Computed values

formula, case, theory, remark, ¹¹⁵In nuclear quadrupole coupling constant (C_Q) [MHz]
amorphous InGaZnO4, "In atom (bonded to 6 O; 3.26 Å from the defect) at interstitial H (charge -1; as a hydroxyl; nearest metals Ga at 2.3 Å, In at 2.8 Å, In at 2.9 Å, In at 3.2 Å and In at 3.3 Å)", LAK on r²SCAN geometries, "such values missed their lab check, which had only other elements; a learned potential made the glass; it may ionize in a larger cell; metals trap two of the electrons, and in HSE06 such forms are almost never as stable as charge +1", -141